DFT-r2SCAN gives LaAg4Si2 (Cmmm, no. 65) an elastic constant (C44) of 59.3 GPa, an elastic constant (C55) of 42.8 GPa and an elastic constant (C66) of 51.6 GPa.

r²SCAN+rVV10 predicts that Cs3TlTh2Te6 (C2/m, no. 12) has an electrons per atom (filled shells, Cs 5p) of 6.0, a band centre from the valence band top (filled shells, Cs 5p) of -8.87 eV, an electrons per atom (filled shells, Tl 6s) of 1.9, a band centre from the valence band top (filled shells, Tl 6s) of -4.32 eV, an electrons per atom (filled shells, Tl 6p) of 1.1 and an electrons per atom (filled shells, Th 6d) of 2.4.

DFT-r2SCAN gives lanthanum zinc pentaborate (LaZnB5O10) (P21/c, no. 14) a quadrupole coupling size (Zn) of 18.4 MHz and a highest NQR line (Zn) of 5.43 MHz.

r²SCAN+rVV10 shifted to the HSE06 gap gives C12H10Co2O11S2 (C2/c, no. 15) a refractive index at 589 nm (along b) of 1.66, a refractive index at 589 nm (at 5° from c) of 1.85 and a refractive index at 589 nm (nearly perpendicular to the bc plane) of 2.03.

DFT-r2SCAN predicts that CsCrO3(OH) (P21/c, no. 14) has an energy above hull of 22 meV/atom, a cohesive energy of 4.36 eV/atom and a density of 3.43 g/cm³.

DFT-r2SCAN predicts that Ti6Ni5Ir (C2/m, no. 12) has a volume of 13.7 Å³/atom.

DFT-r2SCAN gives La5Pd2In (I4/mcm) a plasma frequency of 1.97 eV, a rms Fermi velocity of 2.37 ×10⁵ m/s, a resistivity times mean free path of 32.1 ×10⁻¹⁶ Ω m², a lowest plasma frequency of 1.87 eV, a highest plasma frequency of 2.02 eV and a resistivity times mean free path along best axis of 31.1 ×10⁻¹⁶ Ω m².

DFT-r2SCAN gives Y4CNSe2 (P2/m, no. 10) an elastic constant (C44) of 83.6 GPa, an elastic constant (C55) of 82.7 GPa, an elastic constant (C66) of 69.9 GPa, an elastic constant (C15) of -14.4 GPa, an elastic constant (C25) of 14.1 GPa and an elastic constant (C35) of 0.5 GPa.